{"formula": "zero-bias MIM junction of FE Hf₀.₅Zr₀.₅O₂(001) (Pca2_1) with Mo(110) on both sides", "case": "8 cation planes thick, ordered alloy, bcc Mo strained to fit the film, single domain, polarization counted from cubic fluorite, with Si in place of all the outermost cations at its top interface, polarized away from the top interface", "xc": "r2SCAN+rVV10", "remark": "not checked against measurements", "change in electron barrier height at the top interface relative to the stoichiometric interface [eV]": 0.10}
{"formula": "BiSbTe₃", "sg": "P2/m, no. 10", "case": "Asᵢ center, ordered structure, atoms exchanged with the bulk elements", "xc": "rev-vdW-DF2 with HSE06 band edges", "remark": "an unsure finite-size correction; a lower state may be missing; not checked against measurements", "formation energy for E_F in the middle of the band gap [eV]": 1.61, "preferred defect charge q with the electron chemical potential at mid-gap [e]": 3}
{"formula": "gas-phase ion-pair formation e⁻ + AlCl2(Me-amd) → AlCl(Me-amd)⁺ + Cl⁻ + e⁻", "case": "Me-amd: N,N'-dimethylacetamidinato", "xc": "CCSD(T)//ωB97X-D3(BJ)", "remark": "not checked against measurements", "thermochemical threshold E_th(0 K) [eV]": 7.37}
{"formula": "ZrN", "sg": "Fm-3m", "case": "Ga migration by the interstitial mechanism", "xc": "optB86b-vdW on r2SCAN geometries", "remark": "not checked against measurements", "migration barrier in all three dimensions [eV]": 2.80, "solution energy at the highest saddle point, relative to bulk Ga [eV]": 10.96, "ΔE (true interstitial − most stable form, on a host atom's site) [eV]": 1.96, "diffusion barrier between interstitial sites, excluding paths that rest on a host atom's site [eV]": 0.84}
{"formula": "atomic I adsorbed on Co/Si-terminated CoSi(100) precovered with 2.6 acac per nm²", "case": "1.56 nm² cell, acac: acetylacetonate", "xc": "rev-vdW-DF2", "remark": "the layer rearranges into a higher form than its reference, and a lower one may exist", "shortest I-Co distance (adsorbate I, surface Co) [angstrom]": 2.59, "shortest I-Si distance (adsorbate I, surface Si) [angstrom]": 3.11}
{"formula": "rutile titania", "sg": "P4₂/mnm, no. 136", "case": "Al_{Ti} center, total magnetic moment 2 μB for q = +1 and 1 μB for q = 0", "xc": "HISS", "remark": "depends on the cell's size; such values missed their lab check", "effective harmonic phonon energy of the q = +1 potential energy curve in the +1/0 configuration coordinate diagram [meV]": 35, "E(q = 0, R_eq of q = +1) − E(q = 0, R_eq of q = 0) [eV]": 1.64, "Huang–Rhys factor on the q = 0 potential energy surface, starting from the q = +1 structure": 39, "effective harmonic phonon energy of the q = 0 potential energy curve in the +1/0 configuration coordinate diagram [meV]": 38, "emission FWHM at 0 K for electron capture in charge state +1 [eV]": 0.60}
{"formula": "single C atom bound to the Al/Co-terminated CoAl(110) slab already bearing 4.4 N adatoms per nm²", "case": "slab area 0.91 × 10⁻¹⁴ cm² per cell", "xc": "rev-vdW-DF2", "remark": "the program warned about an electronic state", "net Bader charge of the adsorbate [e]": -1.07, "adsorption-induced work function change [eV]": 0.02, "maximum harmonic vibrational wavenumber of the adsorbate [cm-1]": 646}
{"formula": "calcium fluoride", "sg": "Fm3̄m, no. 225", "case": "interstitial magnesium diffusion, path: the lowest for long-range travel, charge +2", "xc": "PBEsol", "remark": "a rival form or path lies close; not checked against measurements", "volume of migration, defined as +∂E_m/∂p [Å³]": 13.4, "dE_m/dε for in-plane biaxial strain, (001) plane (ε > 0 in tension, min. over orientations) [meV/%]": -136, "strain derivative of the migration barrier for biaxial strain in the (001) plane (tensile positive), maximum over orientations [meV/%]": -87, "smallest signed change in migration barrier per unit tensile strain over all orientations, uniaxial stress along [110] [meV/%]": -65, "maximum strain derivative of the migration barrier over orientations, uniaxial stress along [110] (tensile strain positive) [meV/%]": 20}